Crystal; Symmetry; System; Method; Remark; Result
ThNiSi; I41md; -; DFT-r2SCAN; -; K0 128 GPa
Sr2Pt4Si2As; I-4m2, no. 119; H_i center; DFT-r2SCAN; -; "Eb of one added H atom -0.26 eV; volume occupied by a single inserted H atom 11.5 Å3; change in total cell magnetisation on addition of one hydrogen atom 0.00 Bohr magnetons"
Cd32O30(O2)F; R-3m, no. 166; no spin; DFT-r2SCAN; -; E_f -1.2 eV/atom
SiAs4Se8; F-43m; neutral Se vacancy, Se-rich; r2SCAN+rVV10; -; defect formation energy 1.2 eV
MgB9N; R-3m, no. 166; Zn_i center; DFT-r2SCAN; -; "Eb of one added Zn atom -5.92 eV; insertion voltage for a single Zn atom -2.96 V; volume occupied by a single inserted Zn atom 13.6 Å3; change in total cell magnetisation on addition of one zinc atom 0.98 Bohr magnetons"
NaCu2NbS4; Ama2, no. 40; -; r2SCAN+rVV10; -; "ρ 3.42 g cm⁻³; signed distance to the hull of all other phases (positive above) 35 meV/atom; cohesive energy 4.41 eV/atom"
NdAgAs2; P4/nmm; (112) surface; RPBE; on (112), nearest to Ag and As; "Ea(H2(g) dissociative adsorption, RPBE) 0.84 eV; H2 dissociation TS energy (RPBE) 0.84 eV; RPBE energy of H2 fragments coadsorbed on neighboring sites -0.19 eV"
La3CuSn2; Pnma, no. 62; (101)-oriented surface; DFT-PBEsol; -; work function φ 2.6 eV
CeCu4Ga; Cmmm, no. 65; (131)-oriented surface; DFT-r2SCAN; -; surface energy per unit area 1.3 J/m2
Ba3Lu4O9; R3, no. 146; -; r2SCAN+rVV10; -; K0 124 GPa
La4Sn2O; I4/mmm, no. 139; -; r2SCAN+rVV10; -; "highest magnetic moment on any atom 0.17 Bohr magnetons; net magnetization 0.08 T; magnitude of the spin polarisation P at the Fermi energy 48 %"
BaBi2S4; P-6; -; r2SCAN+rVV10; -; K0 54 GPa